Computed values

Compound; Symmetry; Theory; Remark; Ratio of bulk to shear moduli (K/G); vl [km s⁻¹]; Shear wave velocity [km s⁻¹]; Average speed of sound [km s⁻¹]; Debye temperature (ΘD) [K]; κL,min [W/(m·K)]
Ga₂RhMgSc₄; R3̄m; r2SCAN; metallic, and in good metals electrons carry most of the heat; 2.08; 5.34; 2.89; 3.23; 360; 0.87
In₉Cu₂Y₃; Immm; r2SCAN; metallic, and in good metals electrons carry most of the heat; 2.10; 3.86; 2.08; 2.33; 243; 0.55
AlGeSe₃; P3̄1m; r2SCAN+rVV10; -; 1.85; 3.59; 2.01; 2.24; 233; 0.52
AuPt₂B; R3̄m; r2SCAN; metallic, and in good metals electrons carry most of the heat; 3.55; 3.94; 1.78; 2.01; 246; 0.70
NbZrCa₄Na₂Si₄O₁₇F; P2₁; r2SCAN; -; 1.76; 7.38; 4.20; 4.67; 594; 1.6
Au₄MgSc₂Ca; R3̄m; r2SCAN; metallic, and in good metals electrons carry most of the heat; 2.37; 3.41; 1.77; 1.99; 218; 0.53
La₄N₂S₃; Pnnm; r2SCAN; -; 1.89; 4.33; 2.41; 2.69; 278; 0.61
Ta2Pd3Pt2; C2/m; r2SCAN; metallic, and in good metals electrons carry most of the heat; 2.73; 4.76; 2.36; 2.65; 316; 0.85
AlZnPt₂Ca; I4̄m2; r2SCAN; metallic, and in good metals electrons carry most of the heat; 3.89; 3.95; 1.73; 1.95; 219; 0.59
Y₄C₂As; Cmcm; r2SCAN; -; 1.52; 5.89; 3.49; 3.86; 421; 0.96
Ni₇Ca₃C₂; R3̄m; r2SCAN; metallic, and in good metals electrons carry most of the heat; 2.23; 5.63; 2.98; 3.33; 422; 1.2
Al₁₅Mg₂Sr₂; R3̄m; r2SCAN; metallic, and in good metals electrons carry most of the heat; 2.06; 6.16; 3.35; 3.73; 414; 0.99
Zn₆Sc₂Ca; P6/mmm; r2SCAN; metallic, and in good metals electrons carry most of the heat; 1.57; 4.97; 2.91; 3.23; 366; 0.87
Mg4NiAu3; P4/mmm; r2SCAN; metallic, and in good metals electrons carry most of the heat; 2.60; 3.90; 1.97; 2.21; 258; 0.67
RuFeTiSi; F4̄3m; r2SCAN; -; 1.71; 7.60; 4.35; 4.83; 623; 1.7
GeSbTe; Pnna; r2SCAN+rVV10; -; 1.97; 2.74; 1.51; 1.68; 157; 0.31